First-principles data

According to r2SCAN+rVV10, boron monoselenide [R3m] has a shear modulus (Hill average) of 39.50 GPa, a Young's modulus (Hill average) of 94.69 GPa, an elastic constant C11 of 265.8 GPa, an elastic constant C12 of 40.36 GPa and an elastic constant C13 of 6.65 GPa.
According to PBEsol0, Cs4ZnCdSb2H2 [Pm] has a calculated band gap of 2.53 eV.
At the DFT-LDA level, Ni$_5$MgAs [P4/mmm] shows a volume of 11.7 Å³ per atom.
At the PET-OMAD-S (machine-learned potential) level, lanthanum monobismuthide [P4/mmm] (at 4.5 GPa) shows a volume of 29.1 Å³ per atom.
According to MACE-MPA-0 (machine-learned potential), Pt$_4$Au$_3$Sn [I4/mmm] has a formation energy of -0.11 eV per atom.
At the HSE06 hybrid DFT level, FeCo$_9$Pt$_2$ [P3m1] (+3% biaxial strain in the (11-20) plane, other dimensions held) (remark: doubtful: the cells may be in different spin or electronic states, so their differences needn't come from the stated change) shows a net magnetic moment of 1.82 μB per atom.
According to PBEsol+DMFT, CoSn [P2$_1$/c] has a largest lasting moment of a d shell in the paramagnet of 0.131 μB, a largest instantaneous moment of a d shell of 1.359 μB and a mass enhancement of the quasiparticles of 1.443.
According to DFT (PBEsol), PbHgZn$_2$Se$_4$ [P3m1] has a hole mass (harmonic mean over directions) of 0.632 m_e.
At the HSE06 hybrid DFT level, CaCu$_2$O$_2$ [I4$_1$/amd] shows a density of 4.948 g/cm³, a mean distance to the nearest neighbour of 1.936 Å, a lattice constant a of 5.301 Å, a lattice constant c of 9.515 Å and a mean distance from the Ca site to its 6 nearest neighbours of 2.527 Å.
According to vdW-DF-C09, In$_4$Al$_3$Sb$_2$As$_5$ [R3m] (-2.4% biaxial strain in the (10-10) plane) has a calculated band gap of 0.00 eV.
According to MACE-MPA-0 (machine-learned potential), Hg$_3$WN$_4$ [I-42m] has a formation energy of 0.51 eV per atom.
According to TASK, CaH$_2$S$_2$ [P-3m1] has a calculated band gap of 4.93 eV.
According to r2SCAN meta-GGA, MnFeRhGe [F-43m] has a transverse speed of sound in a polycrystal of 2.828 km/s and an elastic Debye temperature of 402.1 K.
At the vdW-DF-cx level, Rb2TeCl4Br2 [I4/mmm] shows a formation energy of -1.49 eV per atom.
At the r2SCAN-L level, PbPtN [P4$_2$/mmc] shows a volume of 19.5 Å³ per atom.
According to HSE06+BSE, scheelite-type barium molybdate(VI) (+3% uniaxial strain along [100], other dimensions held) has a binding energy of the lowest direct exciton of 2.083 eV, an energy of the lowest bright exciton of 3.916 eV and a refractive index at 589 nm with excitons of 1.925.
At the HSE06 hybrid DFT level, BaCoSn3 [I4mm] shows a calculated band gap of 0.00 eV.
According to MACE-MPA-0 (machine-learned potential), SrAl$_6$Zn$_4$ [P-6m2] has a shear modulus (Hill average) of 25.99 GPa, a Young's modulus (Hill average) of 68.22 GPa, an elastic constant C11 of 91.84 GPa, an elastic constant C12 of 47.45 GPa, an elastic constant C13 of 43.51 GPa and an elastic constant C33 of 92.36 GPa.
According to rVV10, C$_6$H$_2$F$_4$O$_2$ [P2$_1$/c] (+3% biaxial strain in the (010) plane, other dimensions held) has an energy relative to the unstrained cell of 2.966 meV/atom and a mean in-plane stress, positive in tension of 1.363 GPa.
At the DFT (PBEsol) level, BaSrInVO$_6$ [F-43m] shows a volume of 12.9 Å³ per atom.
As measured, SiO2 (quartz, P3121) has a band gap of 9.3 eV (single crystal, 298 K, indirect). At the GW (G0W0@HSE06) level, fluorite-type silicon(IV) oxide [Fm-3m] shows a calculated band gap of 4.00 eV.
According to SCAN+rVV10, In$_2$Ga$_4$AsPSb$_4$ [Cm] (remark: doubtful: it includes the strain energy of another functional's geometry) has a formation energy of -0.12 eV per atom.
At the DFT (PBEsol) level, Cs2LiAlH6 [Fm-3m] (on the lattice of Rb2LiAlH6) shows a mean electron effective mass of 0.46 electron masses.
According to r2SCAN meta-GGA, Sc$_3$CuO [Cmcm] (at 3 GPa) has a lattice constant a of 3.272 Å, a lattice constant b of 11.19 Å, a lattice constant c of 8.594 Å, a density of 4.525 g/cm³, a mean distance to the nearest neighbour of 2.331 Å and a shortest distance from Cu to its first shell of neighbours of 2.679 Å.